Simulation summary

## gas-phase NH3 activation by Ir(CH2CHCH2)(CO)3 through oxidative addition to yield IrH(CH2CHCH2)(NH2)(CO)3
ωB97X-D3(BJ) results
d(N–H) of the broken bond in the product: 2.61 angstrom
N-H Mayer BO (cleaved bond, product): 0.00
r(Ir–N) for the bond formed in the product: 2.08 angstrom
Mayer bond order of the new Ir-N bond in the product: 0.82
r(Ir–H) for the bond formed in the product: 1.65 angstrom
Mayer bond order of the new Ir-H bond in the product: 0.73

## TS for gas-phase activation of NH3 by Ni(PF3)3 via oxidative addition to form NiH(NH2)(PF3)3, on the S = 1 surface
ωB97X-D3(BJ) results
N-H distance (breaking bond): 1.55 angstrom
Mayer bond index of the breaking N···H bond: 0.29
length of the forming Ni–N bond: 2.03 angstrom
MBO of the forming Ni–N bond: 0.50
length of the forming Ni–H bond: 1.67 angstrom
MBO of the forming Ni–H bond: 0.47

## the gas-phase abstraction SiHCl3 + NH2 → SiCl3 + NH3
ωB97X-D3(BJ) results
N–H internuclear separation for the new bond in the second-listed product: 1.01 angstrom
Mayer bond order of the new N-H bond in the second product: 1.00
partial atomic charge of nitrogen in the second product (Hirshfeld method): -0.33 e

## gaseous NH2Br, name: bromoamine
ωB97X-D3(BJ) results
central atom–ligand distance d(N–H): 1.016 angstrom
d(N–Br): 1.880 angstrom
bromine–nitrogen–hydrogen angle: 104 degrees
θ(H–N–H): 106 degrees

## gaseous NHCHCHNH
PBE0-D3(BJ) results
N–H distance: 1.02 angstrom
C–N distance: 1.27 angstrom
C–H distance: 1.09 angstrom
C-C distance: 1.47 Å

## transition state of the gas-phase oxidative addition Rh(acac) + NH3 → RhH(acac)(NH2), singlet path; acac: acetylacetonate
ωB97X-D3(BJ) results
N-H distance (breaking bond): 1.59 angstrom
Mayer bond index of the breaking N···H bond: 0.35
length of the forming Rh–N bond: 2.01 angstrom
MBO of the forming Rh–N bond: 0.69
length of the forming Rh–H bond: 1.54 angstrom
MBO of the forming Rh–H bond: 0.69

## gas-phase NH3 activation by Ru(CH2CHCHCH2)(CO)2 through oxidative addition to yield RuH(CH2CHCHCH2)(NH2)(CO)2
ωB97X-D3(BJ) results
remark: a species has a lower, rearranged form
d(N–H) of the broken bond in the product: 2.51 angstrom
N-H Mayer BO (cleaved bond, product): 0.00
r(Ru–N) for the bond formed in the product: 2.14 angstrom
Mayer bond order of the new Ru-N bond in the product: 0.73
r(Ru–H) for the bond formed in the product: 1.58 angstrom
Mayer bond order of the new Ru-H bond in the product: 0.87

## transition state of the gas-phase oxidative addition Ru(PhEt) + NH3 → RuH(PhEt)(NH2), singlet path; PhEt: ethylbenzene
ωB97X-D3(BJ) results
N-H distance (breaking bond): 1.36 angstrom
Mayer bond index of the breaking N···H bond: 0.46
length of the forming Ru–N bond: 2.03 angstrom
MBO of the forming Ru–N bond: 0.48
length of the forming Ru–H bond: 1.66 angstrom
MBO of the forming Ru–H bond: 0.55

## the transition state of the gas-phase oxidative addition Ru(C6H6) + NH3 → RuH(C6H6)(NH2), triplet path
ωB97X-D3(BJ) results
N-H distance (breaking bond): 1.49 angstrom
Mayer bond index of the breaking N···H bond: 0.42
length of the forming Ru–N bond: 2.04 angstrom
MBO of the forming Ru–N bond: 0.59
length of the forming Ru–H bond: 1.67 angstrom
MBO of the forming Ru–H bond: 0.56

## prereaction complex for gas-phase formation of WH(NH2)(CO)5 from W(CO)5 and NH3 by oxidative addition (OA), singlet spin state
ωB97X-D3(BJ) results
length of the N–H bond that is cleaved in the reaction: 1.01 angstrom
Mayer bond order of the N–H bond broken in the reaction: 0.97
d(W–N) for the bond formed by the reaction: 2.34 angstrom
Mayer bond order for the tungsten–nitrogen bond established in the course of the reaction: 0.40
d(W–H) for the bond formed by the reaction: 2.87 angstrom
Mayer bond order for the tungsten–hydrogen bond established in the course of the reaction: 0.00

## prereaction complex for gas-phase formation of IrH(NH2)Cl3 from IrCl3 and NH3 by oxidative addition (OA), on the triplet surface
ωB97X-D3(BJ) results
length of the N–H bond that is cleaved in the reaction: 1.02 angstrom
Mayer bond order of the N–H bond broken in the reaction: 0.95
d(Ir–N) for the bond formed by the reaction: 2.11 angstrom
Mayer bond order for the iridium–nitrogen bond established in the course of the reaction: 0.55
d(Ir–H) for the bond formed by the reaction: 2.62 angstrom
Mayer bond order for the iridium–hydrogen bond established in the course of the reaction: 0.00

## gaseous NH2⁺, triplet, cation of: amino radical
ωB97X-D3(BJ) results
central atom–ligand distance d(N–H): 1.037 angstrom
θ(H–N–H): 153 degrees